{"formula": "methylated a-SiO2 (SiOCH model) with 2.8 Si-CH3 and 1.4 OH per nm²", "case": "reaction C3H9Si* + H2O → C3H10OSi + H* at a full inhibitor layer of (dimethylamino)trimethylsilane (bound by SiMe3(NMe2) + H* → SiC3H9* + C2H7N; 0.7 per nm²), surface cell area 1.45 nm²", "xc": "r2SCAN+rVV10", "remark": "one patch of a glass that a learned potential made; the slab may have a lower form", "qB(reacting Si, TS) from Bader charge analysis [e]": 3.02, "qB(reacting H, TS) from Bader charge analysis [e]": 0.66}
{"formula": "SiC (4H polytype, (0001) surface, each top Si singly H-terminated)", "case": "etch step (*C)3SiH + H2O(g) → (*C)3Si(OH) + H2(g) (H2O replacing H), cell area 0.98 nm²", "xc": "r2SCAN+rVV10", "remark": "on the hexagonally stacked one of this polytype's two terraces; charges from the smooth valence density", "Bader charge QB (reacting Si, TS) [e]": 2.80, "Bader charge QB (reacting O, TS) [e]": -1.38}
{"formula": "amorphous Si3N4 with 4.3 NH2 and 4.3 NH per nm²", "case": "reaction C5HF6O2* + H* → Hhfac at a full inhibitor layer of hexafluoroacetylacetone (enol) (bound by Hhfac + NH2* → C5HO2F6* + NH3; 1.7 per nm²), 1.16 nm² cell", "xc": "r2SCAN+rVV10", "remark": "one patch of a glass that a learned potential made; the slab has a lower form", "qB(reacting Si, TS) from Bader charge analysis [e]": 3.10, "qB(reacting N, TS) from Bader charge analysis [e]": -1.84, "qB(reacting H, TS) from Bader charge analysis [e]": 0.66, "qB(reacting O, TS) from Bader charge analysis [e]": -1.18}
{"formula": "clean tungsten (110) surface", "case": "reaction SiH(NMe2)3 → SiH(NMe2)2* + NMe2* (SiH(NMe2)3 = tris(dimethylamino)silane) at a full inhibitor layer of (dimethylamino)trimethylsilane (bound by SiMe3(NMe2) → SiC5H14N* + ½ H2; 2.0 per nm²), surface cell area 1.48 nm²", "xc": "r2SCAN+rVV10", "remark": "an unconfirmed saddle; other bonds change too; the inhibitors move aside, over an unknown barrier", "qB(reacting Si, TS) from Bader charge analysis [e]": 1.49, "qB(reacting N, TS) from Bader charge analysis [e]": -1.21}
{"formula": "amorphous Al2O3 with 7.2×10¹⁴ OH/cm²", "case": "reaction O-H* + SiHCl3 → O-SiCl3* + H2, surface cell area 1.11 nm²", "xc": "r2SCAN+rVV10", "remark": "one patch of a glass that a learned potential made; other bonds change too; the slab has a lower form", "qB(reacting Si, TS) from Bader charge analysis [e]": 3.06}